A Ga atom (neighbours O at 1.81, 1.82 and 1.86 Å; H at 1.61 Å; nearest metal Zn at 2.98 Å; 1.61 Å from the defect) at an O vacancy holding one H (charge +1; as H on metal; the missing O was bonded to 2 Ga and 1 Zn; nearest metals Ga at 1.7 Å, Zn at 1.8 Å, Ga at 2.1 Å, Zn at 3.6 Å and In at 3.6 Å) in InGaZnO4 (amorphous, quench rate = 3 K/ps) was studied in LAK ΔSCF on r2SCAN geometries (remark: not checked against measurements; a learned potential made the glass; includes a lasting rearrangement of the glass; without the cell's charged background, about 0.2 eV higher per unit of positive charge), where its Ga 2p core-level binding energy shift relative to the Ga average in the defect-free film equals -0.07 eV.

Within r2SCAN+rVV10, the reaction [C4H10O3P]* + Ru(chd)(CO)3 → [C4H10O3P]Ru(chd)(CO)2* + CO (Ru(chd)(CO)3 = tricarbonyl(1,3-cyclohexadiene)ruthenium) at a full inhibitor layer of butylphosphonic acid (bound by BuPO3H2 + OH* → PC4H10O3* + H2O; 0.7 per nm²) on methylated amorphous SiO2 with 2.8 Si-CH3/nm² and 1.4 OH/nm² (model of SiOCH) (simulation cell cross-section 1.45 nm²) (remark: an unconfirmed saddle; one patch of a glass that a learned potential made; the slab may have a lower form) is found to have a Ru–O distance between the reacting atoms in the transition state of 3.07 Å and a Ru–C distance between the reacting atoms in the transition state of 2.79 Å.